Computed values

crystal  space group  system  functional  remark  result
6H-carborundum  -  Cu atom occupying a Si lattice site (Cu_{Si}) (site 1 of 3), substituted fraction x = 1/24  r2SCAN+rVV10  -  substitutional energy 5.1 eV
La4AgZn2Al  R-3m  (10-10) surface, 4.6 Å film  PBEsol  -  density of states within about 0.2 eV of the Fermi energy 1.271 states/eV per atom
Cu3Ta4  #191  -  PBEsol  -  C33 407.3 GPa; C44 77.08 GPa; ν_VRH 0.302; aggregate compressional wave velocity VP 4.746 km s⁻¹; polycrystalline transverse sound velocity 2.526 km s⁻¹; Debye temperature from elastic constants 341.7 K
HgZn3S4  P3m1  (11-20) surface, 7.7 Å film  HISS  -  ionisation energy 7.0 eV
Cu4Au  #71  -  HSE06  -  density of states within about 0.4 eV of the Fermi energy 0.225 states/eV per atom
AuCaSb  #186  -  AM05  without LO-TO splitting  highest-frequency Γ mode without LO–TO splitting 226 cm-1
ZnMgS2  #31  (1 1 0)-oriented surface, 10.1 Å thick  WC  doubtful: it includes the strain energy of another functional's geometry  γ_surf 0.5 J/m^2
Ni2Co7  #162  -  PBEsol  -  formation energy per atom 0.0 eV atom⁻¹